Calculated properties

Calculations on an O atom (bonded to 3 In and 1 Zn; 3.69 Å from the defect) at interstitial H (charge -1; as a hydroxyl; nearest metals In at 2.6 Å, In at 2.7 Å, In at 2.9 Å, Ga at 3.1 Å and In at 3.3 Å) in amorphous InGaZnO₄ with a low mass density of 5.53 g cm⁻³ with HSE06 on r2SCAN geometries (remark: such values missed their lab check; a learned potential made the glass; metals trap two of the electrons, and in HSE06 such forms are almost never as stable as charge +1) yield a ¹⁷O quadrupole coupling constant (C_Q) of 2.23 MHz.